DFT results

Rb₃TeF [Pm3̄m], +3% biaxial strain parallel to (001) by HSE06 → calculated electronic band gap 2.7 eV
MgSc2C [R-3m] by HSE06 → calculated electronic band gap 0.0 eV